SevenNet-l3i5+D3(BJ) (machine-learned potential) predicts that SnZnO2 in P4mm has a lowest optical phonon at the zone centre (negative if imaginary) of 136.2 cm⁻¹.